Computed values

1. WSi2N4 on ZrNCl: HSE06 with r²SCAN's spin-orbit shift calculated bandgap of ZrNCl 2.881 eV, calculated bandgap of WSi2N4 2.730 eV
2. Cr3Si/amorphous ZrO2 gate stack: r²SCAN with HSE06 band edges (remark: a learned potential made the glass; doubtful) barrier height ΦBp 3.81 eV
3. crystalline CdNb/amorphous ZrO2 gate stack, interfacial oxygen 2 nm⁻²: r²SCAN with HSE06 band edges (remark: a learned potential made the glass; doubtful) barrier height ΦBp 3.949 eV
4. hexagonal WC (10-10)/cubic Ca (111) junction: r²SCAN+rVV10 work of interfacial separation 2.99 J m⁻², d_min (film–substrate) 2.43 Å, contact potential difference 2.45 eV
5. InP/Cd0.875Mg0.125S0.8125Se0.1875 heterojunction (substrate: InP(110)): HSE06 + SOC valence-band edge of InP above that of Cd0.875Mg0.125S0.8125Se0.1875 0.901 eV, calculated bandgap of InP 1.384 eV, calculated bandgap of Cd0.875Mg0.125S0.8125Se0.1875 2.162 eV
6. H interstitial at the TiN(001)/Si(001) interface, 1.35 x 10^14 cm^-2: HSE06 (remark: a coarse k-mesh; an idealized interface; the same calculation in r2SCAN failed its lab check) ΔΦBn (doped − undoped) -0.03 eV
7. TiO2 (101) [P42/mnm]/tetragonal MoO2 (100) junction, which rearranged: r²SCAN+rVV10 (remark: this method missed its lab check) bulk static dielectric constant of the film material along the film normal 476, bulk high-frequency dielectric constant of the film material along the film normal 7.46
8. Hf5Si3 on AlGaN2(000-1): r²SCAN with HSE06 band edges (remark: this method failed its lab check) barrier height ΦBn 1.54 eV, barrier height ΦBp 2.64 eV